Computed values

With N12, we obtain for NbNiCu2 [Pmmn] an enthalpy of formation of -0.01 eV/atom.